cubic ZrPtZnIn (F-43m) by SevenNet-l3i5 (machine-learned potential) → volume per atom 18.2 A^3/atom
tetragonal MnAgZnIn (P4mm), ε_[110] = -0.75%, uniaxial by r2SCAN (remark: doubtful) → spin polarization near the Fermi level -36.53 %